Simulation summary

When AuCuHf in #123 is calculated with r2SCAN meta-GGA, the permittivity at 633 nm (ε1) is 7.5 and the permittivity at 633 nm (ε2) is 22. We ran r2SCAN meta-GGA on Pt3Cu4Zn in Immm and found that its permittivity at 633 nm (ε1) is -12 and its permittivity at 633 nm (ε2) is 24. When Ru2MnMgC in #123 is calculated with r2SCAN meta-GGA, the permittivity at 633 nm (ε1) is 2.8 and the permittivity at 633 nm (ε2) is 17. When GaCo4S8 in #216 is calculated with r2SCAN meta-GGA, the permittivity at 633 nm (ε1) is 10 and the permittivity at 633 nm (ε2) is 14. When YbHgSn in P63mc is calculated with r2SCAN meta-GGA, the permittivity at 633 nm (ε1) is 23 and the permittivity at 633 nm (ε2) is 24. When IrZr2 in #140 is calculated with r2SCAN meta-GGA, the permittivity at 633 nm (ε1) is 2.7 and the permittivity at 633 nm (ε2) is 23. When V2WRh5 in Pbam is calculated with r2SCAN meta-GGA, the permittivity at 633 nm (ε1) is -8.5 and the permittivity at 633 nm (ε2) is 42. When CuNi2Ca in #166 is calculated with r2SCAN meta-GGA, the permittivity at 633 nm (ε1) is -6.7 and the permittivity at 633 nm (ε2) is 18. When ZnScLa2O in #123 is calculated with r2SCAN meta-GGA, the permittivity at 633 nm (ε1) is -2.7 and the permittivity at 633 nm (ε2) is 25. We ran r2SCAN meta-GGA on PtErSi in #62 and found that its permittivity at 633 nm (ε1) is 2.2 and its permittivity at 633 nm (ε2) is 14. We ran r2SCAN meta-GGA on CuPt3Y2Si4 in #115 and found that its permittivity at 633 nm (ε1) is -4.4 and its permittivity at 633 nm (ε2) is 10. We ran r2SCAN meta-GGA on Ga2Au2ZrSc in #187 and found that its permittivity at 633 nm (ε1) is 4.4 and its permittivity at 633 nm (ε2) is 25.